{"compound": "tetragonal BaTiO3", "system": "Er_Ba center, Δμi = 0 for all elements, relative to the elemental phases", "method": "HSE06", "remark": "the perfect host is probably unstable at 0 K; the guest's 4f shell is frozen; not checked against measurements", "midgap formation energy [eV]": -1.92, "lowest-formation-energy charge state at midgap [e]": 1, "defect formation energy at the valence band maximum (q = +1) [eV]": -3.59, "defect formation energy at the valence band maximum (q = 0) [eV]": -0.25}
{"compound": "tetragonal PbTiO3", "system": "Mn_i center, Δμi = 0 for all elements, relative to the elemental phases", "method": "r²SCAN with HSE06 band edges", "remark": "a lower state may be missing; not checked against measurements", "midgap formation energy [eV]": -0.44, "lowest-formation-energy charge state at midgap [e]": 3}
{"compound": "ZrSiO4", "space_group": "I4_1/amd", "system": "Li_Zr center, Δμi = 0 for all elements, relative to the elemental phases", "method": "HSE06", "remark": "a hybrid suits this metal reservoir poorly; not checked against measurements", "midgap formation energy [eV]": 8.16, "lowest-formation-energy charge state at midgap [e]": -3, "defect formation energy at the valence band maximum (q = +1) [eV]": 12.15, "defect formation energy at the valence band maximum (q = -1) [eV]": 14.45, "defect formation energy at the valence band maximum (q = -3) [eV]": 17.84}
{"compound": "ordered Mg0.25Zn0.75Se", "space_group": "P-43m", "system": "As_Mg center, ordered alloy, at the chemical-potential limit that minimizes the defect formation energy, μ_As = -0.01 eV and μ_Mg = -2.72 eV referenced to the elements", "method": "r²SCAN with HSE06 band edges", "remark": "not checked against measurements", "midgap formation energy [eV]": 1.31}